- amorphous In-Zn-O with In:Zn = 1:3, O atom (bonded to 4 Zn; 2.55 Å from the defect) at an O vacancy (charge 0; the missing O was bonded to 1 In and 3 Zn; nearest metals Zn at 1.6 Å, Zn at 1.8 Å, In at 1.9 Å, Zn at 3.1 Å and Zn at 3.2 Å): LAK on r2SCAN geometries (remark: such values missed their lab check; a learned potential made the glass; it may ionize in a larger cell) ¹⁷O quadrupole coupling constant (C_Q) 3.27 MHz
- amorphous In-Ga-Zn-O (In:Ga:Zn = 3:2:1), O atom (bonded to 3 In and 1 Ga; 3.21 Å from the defect) at an O vacancy (charge +2; the missing O was bonded to 2 In and 1 Ga; nearest metals In at 2.0 Å, In at 2.4 Å, Ga at 2.6 Å, Ga at 3.0 Å and Ga at 3.4 Å): LAK on r2SCAN geometries (remark: such values missed their lab check; a learned potential made the glass) ¹⁷O quadrupole coupling constant (C_Q) 2.84 MHz
- InGaZnO4 quenched into the amorphous state at 3 K ps⁻¹, O atom (neighbours Ga at 1.83 Å (which has 5 O), Zn at 2.03 Å (4 O), In at 2.14 Å (6 O), In at 2.25 Å (5 O); 3.19 Å from the defect) at an O vacancy (charge 0; the missing O was bonded to 2 In and 1 Ga; nearest metals Ga at 1.6 Å, In at 1.8 Å, In at 2.4 Å, Ga at 3.3 Å and Zn at 3.4 Å): HSE06 on r2SCAN geometries (remark: such values missed their lab check; a learned potential made the glass) ¹⁷O quadrupole coupling constant (C_Q) -2.72 MHz, quadrupole asymmetry parameter η 0.62
- amorphous In-Ga-Zn oxide (In:Ga:Zn = 2:1:1), O atom (bonded to 3 In and 1 Ga; 3.30 Å from the defect) at interstitial H (charge -1; as a hydroxyl; nearest metals Ga at 2.5 Å, Ga at 2.6 Å, In at 2.7 Å, In at 2.7 Å and In at 2.8 Å): HSE06 on r2SCAN geometries (remark: such values missed their lab check; a learned potential made the glass; metals trap two of the electrons, and in HSE06 such forms are almost never as stable as charge +1; includes a lasting rearrangement of the glass) ¹⁷O quadrupole coupling constant (C_Q) -3.40 MHz
- amorphous In-Ga-Zn-O (In:Ga:Zn = 1:1:4), O atom (bonded to 2 In and 2 Zn at 1.96 to 2.20 Å), pristine structure from quench run 3: r2SCAN with semicore states (remark: such values missed their lab check; a learned potential made the glass) ¹⁷O quadrupole coupling constant (C_Q) -2.57 MHz
- amorphous In-Zn-O with In:Zn = 1:2, O atom (of a hydroxyl; neighbours In at 2.24 Å (which has 6 O), In at 2.26 Å (6 O), In at 2.28 Å (3 O); H at 1.005 Å; 1.0 Å from the defect) at interstitial H (charge -1; as a hydroxyl; nearest metals In at 2.6 Å, Zn at 2.7 Å, In at 2.8 Å, Zn at 2.8 Å and Zn at 2.9 Å): HSE06 on r2SCAN geometries (remark: such values missed their lab check; a learned potential made the glass; metals trap two of the electrons, and in HSE06 such forms are almost never as stable as charge +1; includes a lasting rearrangement of the glass) ¹⁷O quadrupole coupling constant (C_Q) -4.06 MHz, quadrupole asymmetry parameter η 0.27
- amorphous In-Ga-Zn oxide (In:Ga:Zn = 10:1:1), O atom (bonded to 2 In and 1 Ga; 2.94 Å from the defect) at an O vacancy (charge 0; the missing O was bonded to 3 In; nearest metals In at 1.4 Å, In at 2.1 Å, In at 2.2 Å, In at 3.2 Å and In at 3.6 Å): HSE06 on r2SCAN geometries (remark: such values missed their lab check; a learned potential made the glass) ¹⁷O quadrupole coupling constant (C_Q) 5.79 MHz
- amorphous Ga2O3, O atom (bonded to 3 Ga at 1.84 to 1.96 Å), defect-free, quenched sample 4: DFT (r2SCAN) (remark: such values missed their lab check; a learned potential made the glass) ¹⁷O quadrupole coupling constant (C_Q) 5.76 MHz, quadrupole asymmetry parameter η 0.46
- amorphous In-Ga-Zn-O (In:Ga:Zn = 1:3:2), O atom (bonded to 2 Ga and 1 Zn; 2.55 Å from the defect) at an O vacancy holding one H (charge +1; as H on metal; the missing O was bonded to 2 In, 1 Ga and 1 Zn; nearest metals In at 2.1 Å, In at 2.2 Å, Ga at 2.2 Å, Zn at 2.6 Å and Zn at 3.6 Å): LAK on r2SCAN geometries (remark: such values missed their lab check; a learned potential made the glass) ¹⁷O quadrupole coupling constant (C_Q) -4.35 MHz
- amorphous Ga-Zn-O with Ga:Zn = 5:1, O atom (bonded to 3 Ga at 1.86 to 1.97 Å), pristine structure from quench run 1: DFT (r2SCAN) (remark: such values missed their lab check; a learned potential made the glass) ¹⁷O quadrupole coupling constant (C_Q) 5.62 MHz, quadrupole asymmetry parameter η 0.46
- amorphous In-Ga-Zn-O (In:Ga:Zn = 3:1:2), O atom (bonded to 2 In, 1 Ga and 1 Zn at 2.02 to 2.24 Å), pristine structure from quench run 2: r2SCAN with semicore states (remark: such values missed their lab check; a learned potential made the glass) ¹⁷O quadrupole coupling constant (C_Q) 1.92 MHz
- amorphous In-Ga-Zn-O (In:Ga:Zn = 5:1:6), O atom (bonded to 4 In; 3.22 Å from the defect) at interstitial H (charge -1; as H on metal; nearest metals Zn at 1.7 Å, Zn at 1.7 Å, Zn at 1.8 Å, In at 2.9 Å and Zn at 3.3 Å): DFT (r2SCAN) (remark: such values missed their lab check; a learned potential made the glass; usually not the lowest form at this charge; includes a lasting rearrangement of the glass) ¹⁷O quadrupole coupling constant (C_Q) -1.17 MHz, quadrupole asymmetry parameter η 0.25